First-principles data

According to ωB97M-V//ωB97X-D3(BJ), the post-reactive complex for HfF4 + Ga(CH3)3 → Hf(CH3)F3 + Ga(CH3)2F (ligand exchange, gas phase) (spin multiplicity 1) (remark: not checked against measurements) has a H − H(separated reactants) at 298 K of -65.8 kJ mol⁻¹.